First-principles data

When K2CdHgF6 (space group P4/mmm) (at 4.5 GPa) is calculated with PBEsol (remark: doubtful), the calculated band gap Eg is 0.8 eV.